DFT results

zircon-type ZrSiO4, fluorine substitutional on oxygen (F(O)) / HSE06 (remark: the host may rearrange around F_O(-1)) / net spin magnetic moment ms at defect charge -1: 0 μB